DFT results

Within RPBE on r²SCAN geometries, Ge on W's site in amorphous W2N (mean over sites) (remark: not checked against measurements; a learned potential made the glass; some hops end in hardly any well; only 1 site gave a value; sites were chosen for an easy hop of the host's atom) is found to have a migration barrier into a neighboring W vacancy of 2.36 eV and a ΔQ relative to W self-diffusion (ΔE_m − E_b, vacancy mechanism, E_b > 0 for attraction) of -0.69 eV.

Rh_W substitutional defect in amorphous W4N (unweighted average over sites) was studied in RPBE on r²SCAN geometries (remark: not checked against measurements; a learned potential made the glass; other atoms move most in some hops; sites were chosen for an easy hop of the host's atom), where its migration barrier into a neighboring W vacancy equals 0.56 eV.

Zr_W substitutional defect in amorphous W2N (unweighted average over sites) was studied in PBEsol on r²SCAN geometries (remark: not checked against measurements; a learned potential made the glass; some hops end in hardly any well; some hops don't start from their lowest state; sites were chosen for an easy hop of the host's atom), where its migration barrier into a neighboring W vacancy equals 0.67 eV.

Bi_W substitutional defect in amorphous W2N (unweighted average over sites) was studied in RPBE on r²SCAN geometries (remark: not checked against measurements; a learned potential made the glass; some hops end in hardly any well; only 1 site gave a value; sites were chosen for an easy hop of the host's atom), where its migration barrier into a neighboring W vacancy equals 2.15 eV and its ΔQ relative to W self-diffusion (ΔE_m − E_b, vacancy mechanism, E_b > 0 for attraction) equals -1.67 eV.

Within PBEsol on r²SCAN geometries, Rh_W substitutional defect in amorphous W39Si23N38 (unweighted average over sites) (remark: not checked against measurements; a learned potential made the glass; sites were chosen for an easy hop of the host's atom) is found to have a migration barrier into a neighboring W vacancy of 1.23 eV.

Within PBEsol on r²SCAN geometries, Cu on W's site in amorphous W36Si14N50 (mean over sites) (remark: not checked against measurements; a learned potential made the glass; the glass settled further at some sites; only 2 sites gave a value; sites were chosen for an easy hop of the host's atom) is found to have a migration barrier into a neighboring W vacancy of 0.29 eV.